Calculated properties

Q: What does HSE06 give for YTiCu (space group P4/nmm) (with the lattice vectors of YScCu)?
A: The DOS near EF (about ±0.2 eV) is 0.696 states/eV per atom, the spin polarization ratio near the Fermi energy is 14.71 % and the maximum local spin moment is 0.551 μ_B.

Q: What does optPBE-vdW give for AgZn4Al2 (space group C2/m) (remark: doubtful)?
A: The DOS near EF (about ±0.2 eV) is 0.337 states/eV per atom.

Task: estimate the r²SCAN-L result for Gd3AlC (space group Pm-3m).
Answer: DOS near EF (about ±0.2 eV) 0.421 states/eV per atom, spin polarization ratio near the Fermi energy -19.25 % and maximum local spin moment 6.790 μ_B

Task: estimate the optB88-vdW result for La2ZnSn (space group Pmm2).
Answer: DOS near EF (about ±0.2 eV) 0.603 states/eV per atom and mean magnitude of the group velocity on the Fermi surface 2.894 10⁵ m/s

Task: estimate the optB88-vdW result for NbCoNiAl (space group F-43m) (+2% uniaxial deformation along [111]).
Answer: DOS near EF (about ±0.2 eV) 1.001 states/eV per atom, mean magnitude of the group velocity on the Fermi surface 2.136 10⁵ m/s, spin polarization ratio near the Fermi energy -24.74 % and maximum local spin moment 0.547 μ_B

Q: What does HSE06 give for BaLaCu4 (space group P6/mmm) (remark: doubtful)?
A: The DOS near EF (about ±0.2 eV) is 0.564 states/eV per atom.

Task: estimate the SCAN+rVV10 result for MgAg2Al2 (space group C2/m).
Answer: DOS near EF (about ±0.2 eV) 0.260 states/eV per atom

Q: What does AM05 give for Ba2Sr3Pd (space group Immm) (under biaxial strain of -2.4% in the (001) plane)?
A: The DOS near EF (about ±0.2 eV) is 0.942 states/eV per atom.